Computed values

We ran ωB97M-V without VV10//ωB97X-D3(BJ) on gaseous SnH2Br (name: bromodihydridotin) (remark: not checked against measurements) and found that its isotropic static electronic polarizability is 9.93 Å³.